{"formula": "Cs₂PtGe₂", "sg": "Cmcm, no. 63", "xc": "r²SCAN+rVV10", "mass density [g/cm³]": 5.46, "ΔE vs. competing phases [meV per atom]": 180, "cohesive energy per atom [eV atom⁻¹]": 3.37, "N(E_F) [per eV per atom]": 0.21}
{"formula": "Nb₇Ir₂₂Zn₇", "sg": "C2/m, no. 12", "xc": "r2SCAN", "mass density [g/cm³]": 16.80, "ΔE vs. competing phases [meV per atom]": 58, "cohesive energy per atom [eV atom⁻¹]": 6.42}
{"formula": "α-germanium monoselenide", "experimental value": "density = 5.6 g/cm³ (orthorhombic, 298 K), cohesive energy = 642 kJ/mol (heats of formation)", "xc": "r2SCAN", "mass density [g/cm³]": 5.08, "cohesive energy per atom [eV atom⁻¹]": 3.41}
{"formula": "UHf₃C₄", "sg": "Pm-3m, no. 221", "xc": "r2SCAN", "mass density [g/cm³]": 12.87, "ΔE vs. competing phases [meV per atom]": 63, "cohesive energy per atom [eV atom⁻¹]": 7.69, "N(E_F) [per eV per atom]": 0.65}
{"formula": "CuPS₃", "sg": "P4₂/mnm, no. 136", "xc": "r²SCAN+rVV10", "mass density [g/cm³]": 3.11, "ΔE vs. competing phases [meV per atom]": -6, "cohesive energy per atom [eV atom⁻¹]": 3.69}
{"formula": "TlBiGe₂O₆", "sg": "P-1, no. 2", "xc": "r2SCAN", "mass density [g/cm³]": 7.00, "ΔE vs. competing phases [meV per atom]": 55, "cohesive energy per atom [eV atom⁻¹]": 4.44}
{"formula": "Ni₃RuPt₂", "sg": "C2/m, no. 12", "xc": "r2SCAN", "mass density [g/cm³]": 14.18, "ΔE vs. competing phases [meV per atom]": 88, "cohesive energy per atom [eV atom⁻¹]": 5.28, "N(E_F) [per eV per atom]": 0.97}
{"formula": "BaPd₃Cu₂", "sg": "P6/mmm, no. 191", "xc": "r2SCAN", "mass density [g/cm³]": 8.91, "ΔE vs. competing phases [meV per atom]": -2, "cohesive energy per atom [eV atom⁻¹]": 4.07, "N(E_F) [per eV per atom]": 0.31}
{"formula": "Ca₃Zr₅O₁₃", "sg": "P-1, no. 2", "xc": "r2SCAN", "mass density [g/cm³]": 4.60, "cohesive energy per atom [eV atom⁻¹]": 6.97}
{"formula": "K₁₈Ni₁₀Sn₁₁O₄₀", "sg": "P1, no. 1", "xc": "r²SCAN+U", "mass density [g/cm³]": 5.06, "ΔE vs. competing phases [meV per atom]": 27}
{"formula": "MgBe2N2", "sg": "P-3m1", "xc": "r2SCAN", "mass density [g/cm³]": 3.09, "ΔE vs. competing phases [meV per atom]": -93, "cohesive energy per atom [eV atom⁻¹]": 4.99}
{"formula": "Mo4PtGaN2", "sg": "P2/m", "xc": "r2SCAN", "mass density [g/cm³]": 11.03, "ΔE vs. competing phases [meV per atom]": 88, "cohesive energy per atom [eV atom⁻¹]": 5.45, "N(E_F) [per eV per atom]": 0.55}
{"formula": "GeSi₄H₂", "sg": "P-3m1, no. 164", "xc": "r²SCAN+D4", "mass density [g/cm³]": 2.46, "ΔE vs. competing phases [meV per atom]": 38}
{"formula": "EuAl₃₅ON₃₅", "sg": "P3m1, no. 156", "xc": "r2SCAN", "mass density [g/cm³]": 3.48, "ΔE vs. competing phases [meV per atom]": 54, "cohesive energy per atom [eV atom⁻¹]": 5.76}
{"formula": "Ti₄Co₇Si₄", "sg": "C2/c, no. 15", "xc": "r2SCAN", "mass density [g/cm³]": 6.59, "ΔE vs. competing phases [meV per atom]": 23, "cohesive energy per atom [eV atom⁻¹]": 5.38, "N(E_F) [per eV per atom]": 0.30}
{"formula": "Ca2AlNbO6", "sg": "R-3", "xc": "r2SCAN", "mass density [g/cm³]": 4.43, "ΔE vs. competing phases [meV per atom]": 10, "cohesive energy per atom [eV atom⁻¹]": 6.40}
{"formula": "KHf₈B₁₈", "sg": "P6/mmm, no. 191", "xc": "r2SCAN", "mass density [g/cm³]": 9.87, "ΔE vs. competing phases [meV per atom]": 46, "cohesive energy per atom [eV atom⁻¹]": 6.96, "N(E_F) [per eV per atom]": 0.11}
{"formula": "YCoGe", "sg": "P4/nmm, no. 129", "case": "spin-unpolarized", "xc": "r2SCAN", "mass density [g/cm³]": 6.78, "cohesive energy per atom [eV atom⁻¹]": 4.85, "N(E_F) [per eV per atom]": 0.711}
{"formula": "KLu₂Sc₃Ir₄Au₂", "sg": "P4/mmm, no. 123", "xc": "PBEsol", "mass density [g/cm³]": 12.42, "ΔE vs. competing phases [meV per atom]": 65, "N(E_F) [per eV per atom]": 0.31}
{"formula": "Ir₂CuB₂", "sg": "C2, no. 5", "xc": "r2SCAN", "mass density [g/cm³]": 11.32, "cohesive energy per atom [eV atom⁻¹]": 6.23, "N(E_F) [per eV per atom]": 0.221}
{"formula": "CaMn₂B₂C", "sg": "I4/mmm, no. 139", "xc": "r2SCAN", "mass density [g/cm³]": 4.04, "cohesive energy per atom [eV atom⁻¹]": 4.98, "N(E_F) [per eV per atom]": 0.283}
{"formula": "MnTa₁₅O₄₁", "sg": "C2, no. 5", "xc": "r2SCAN", "mass density [g/cm³]": 7.20, "ΔE vs. competing phases [meV per atom]": 22, "cohesive energy per atom [eV atom⁻¹]": 7.12}
{"formula": "Hg₂(S₂)(SO₄)", "sg": "P2₁/m, no. 11", "xc": "r²SCAN+rVV10", "mass density [g/cm³]": 6.49, "ΔE vs. competing phases [meV per atom]": -17, "cohesive energy per atom [eV atom⁻¹]": 3.32}
{"formula": "WMo", "sg": "Cmme, no. 67", "xc": "PBEsol", "mass density [g/cm³]": 14.97, "ΔE vs. competing phases [meV per atom]": 11, "N(E_F) [per eV per atom]": 0.51}
{"formula": "LiZn₈GaSe₉S", "sg": "Pm, no. 6", "case": "spin-unpolarized", "xc": "r²SCAN+rVV10", "mass density [g/cm³]": 5.02, "cohesive energy per atom [eV atom⁻¹]": 3.13}
{"formula": "RbPa3O8", "sg": "P-3m1", "xc": "r²SCAN+rVV10", "mass density [g/cm³]": 8.47, "cohesive energy per atom [eV atom⁻¹]": 7.28}
{"formula": "Mg3Pt3Ru4Ir2O24", "sg": "Immm", "xc": "r2SCAN", "mass density [g/cm³]": 7.95, "cohesive energy per atom [eV atom⁻¹]": 4.86}
{"formula": "ErMgPd", "sg": "P-62m, no. 189", "xc": "r2SCAN", "mass density [g/cm³]": 7.86, "ΔE vs. competing phases [meV per atom]": -13, "N(E_F) [per eV per atom]": 0.75}
{"formula": "Ba2Sc5In3O2", "sg": "I4/mmm", "xc": "r2SCAN", "mass density [g/cm³]": 5.10, "ΔE vs. competing phases [meV per atom]": 24, "cohesive energy per atom [eV atom⁻¹]": 4.50, "N(E_F) [per eV per atom]": 0.10}
{"formula": "MgHf₁₈N₁₂S₁₅", "sg": "Cm, no. 8", "xc": "r2SCAN", "mass density [g/cm³]": 8.72, "ΔE vs. competing phases [meV per atom]": 34, "cohesive energy per atom [eV atom⁻¹]": 6.61, "N(E_F) [per eV per atom]": 0.25}
{"formula": "AlSbO4", "sg": "I41md", "xc": "r²SCAN+rVV10", "mass density [g/cm³]": 5.80, "ΔE vs. competing phases [meV per atom]": -110, "cohesive energy per atom [eV atom⁻¹]": 5.37}
{"formula": "BaSc₄Ru₂Sb", "sg": "Cmcm, no. 63", "case": "spin-unpolarized", "xc": "r²SCAN+rVV10", "mass density [g/cm³]": 5.60, "cohesive energy per atom [eV atom⁻¹]": 5.14, "N(E_F) [per eV per atom]": 0.465}